First-principles data

Calculations on bond scission in HCOOH* to give HCO* and OH* on Ru(0001) with a pre-existing PF3 adlayer of density 2.9 nm⁻² (simulation cell of 1.02 nm² in the surface plane) with RPBE//rev-vdW-DF2 (remark: any barrier to entering the layer is left out) yield a transition-state energy referenced to the vapor-phase reactant of 0.59 eV. With optB88-vdW//rev-vdW-DF2, we obtain for the decomposition Mo((CH3)3CN)2(N(CH3)2)2(a) → Mo((CH3)3CN)2(N(CH3)2)(a) + N(CH3)2(a) on pre-covered Mo(110), 4.6 CO nm⁻² (simulation cell of 1.75 nm² in the surface plane) (remark: the same calculation in rev-vdW-DF2 missed its lab check on clean surfaces' barriers; any barrier to entering the layer is left out) a transition-state energy referenced to the vapor-phase reactant of -4.35 eV.